| Formula | Space group | Case | Method | Remark | Result |
|---|---|---|---|---|---|
| Al/Sc-terminated Al3Sc(111) with adsorbed CH3CH(CH2)CH3 | - | - | RPBE//rev-vdW-DF2 | the same calculation in rev-vdW-DF2 missed its lab check | ΔEf [CH4(g)/H2(g) reference] 3.38 eV |
| the reaction SiHI* → SiH* + I* on Si-terminated tetragonal MoSi2(112) | - | - | harmonic transition-state theory on RPBE//rev-vdW-DF2 | the surface itself rearranges | log10 of the forward rate constant in s⁻¹ at 200 °C 11.2; log10 of the forward rate constant in s⁻¹ at 300 °C 11.5; log10 of the forward rate constant in s⁻¹ at 400 °C 11.7; log10 of the reverse rate constant in s⁻¹ at 300 °C, per site at unit coverages 8.0 |
| CH4 adsorbed on Si(100)-(2×1), with one F on each dimer atom | - | coverage 0.85 per nm², intact | RPBE-D3//r2SCAN+rVV10 | not checked against measurements | Ead (negative values indicate attraction to the surface) -0.08 eV |
| bare a-InGaZnO4 | - | surface O atom (bonded to Ga, and to Mo of the adsorbate; 0.2 Å below the adsorbate-free surface's top heavy atom) beside intact adsorbed MoF6, coverage 0.86 per nm² | PBEsol ΔSCF on r2SCAN+rVV10 geometries | its lab check passed, but had no case like this; one small patch, and a learned potential made the glass; partly dissociated, with a bond stretched by over 18%; a bond of the surface opens; less sure, as electrons probably drifted into a level that the hole pulls down | O 1s BE (vs. E_vac of the adsorbate-free surface, one-point calibration to experiment) 538.00 eV; O 1s core-level shift with respect to the substrate line 1.91 eV |
| aqueous cleavage of the Ge-Ge bond of Ge(GeH3)(OH)2-GeH3 (a cluster model of germanium) by F⁻ with NH4⁺ | - | 3 further explicit waters, etchant at 1 mol/L, its parts already together, associative path | LC-ωPBE-D3(BJ)/SMD//B3LYP-D4 | this method missed its lab check | complexation free energy at 25 °C (reactant complex minus separated reactants) 20.8 kJ/mol; Gibbs free energy change at 25 °C from the separated reactants to transition state 1 (Ge-F bond-forming step) 47.5 kJ/mol; Gibbs free energy of the first intermediate (adduct) relative to the separated reactants at 25 °C 43.1 kJ/mol; relative Gibbs energy of TS2 (Ge-Ge cleavage, 25 °C, separated reactants = 0) 126.8 kJ/mol; ΔG(separated reactants → Int2) at 25 °C, with the bond cleaved and a new substituent on the central atom 116.6 kJ/mol; Gibbs free energy of TS3 (H transfer) relative to the separated reactants at 25 °C 125.4 kJ/mol |
| gas-phase reaction HfMe4 + H2S → HfMe3(SH) + CH4 | - | - | ωB97M-V//PBE0-D3(BJ) | not checked against measurements; the barrier from the reactants' complex may be much higher | enthalpy of activation, ΔH‡, at T = 298 K for a single step, with separated reactants as the zero of enthalpy 26.6 kJ/mol; one-step Gibbs activation energy at 298 K and 1 bar with respect to the free reactants 69 kJ/mol; one-step Gibbs activation energy at 500 K and 1 bar with respect to the free reactants 97 kJ/mol; one-step Gibbs activation energy at 700 K and 1 bar with respect to the free reactants 124 kJ/mol |
| fully oxygen-covered TiN(111), with the O adatoms extending the N sublattice and a third of them carrying H | - | In atom (bonded to 3 C, and to O of the surface) of intact adsorbed InMe3, coverage 1.08 per nm² | r2SCAN on r2SCAN+rVV10 geometries | an idealized termination; the hole is probably overscreened in this small cell | final-state partial charge on In from Bader analysis, including the charge of the core hole 1.64 e; increase in the adsorbate's Bader electron population with the core hole (an overestimate of the charge transfer) 0.35 |
| WC | P-6m2 | silicon atoms randomly occupying tungsten lattice sites, 5.9 per 100 lattice sites, or 12% of the W sites, atoms at rest, averaged over directions | r2SCAN + Kubo-Greenwood on PBEsol geometries | not checked against measurements; the true value may be far higher, owing to localization; some light atoms bonded to each other | residual (zero-temperature) resistivity 405 μΩ cm; residual resistivity per unit defect concentration 69 μΩ cm per % of sites |